{"compound": "V₂MoSi", "space_group": "P4₂/mmc", "system": "neutral vacancy on the silicon sublattice (v_{Si}), 32-atom cell", "method": "r²SCAN+D3(BJ)-ATM", "remark": "doubtful: the average over energy may be far from the value at the Fermi level itself, and can even change the other way", "density of states within about 0.4 eV of the Fermi level [states/eV per atom]": 0.876}
{"compound": "Ta₂Mo₂S₅Se₃", "space_group": "P3m1", "method": "DFT (LDA)", "density of states within about 0.4 eV of the Fermi level [states/eV per atom]": 0.369}
{"compound": "Hf₃ZrC₄", "space_group": "P4/mmm", "system": "hafnium-site tantalum (Ta_{Hf}) (site 1 of 2), 1 in 12", "method": "DFT-r2SCAN", "density of states within about 0.4 eV of the Fermi level [states/eV per atom]": 0.135}
{"compound": "MoRuCoSi3", "space_group": "R3m", "system": "V substituting for Mo (4-fold site), 1 in 6", "method": "DFT-HSE06", "remark": "doubtful: the cell isn't fully relaxed", "density of states within about 0.4 eV of the Fermi level [states/eV per atom]": 0.243}